Simulation summary

Al₃Sb₃Te₂Zn₂ (space group Cmc2₁, No. 36) by r2SCAN+rVV10 -> static dielectric constant for point-charge screening 10.9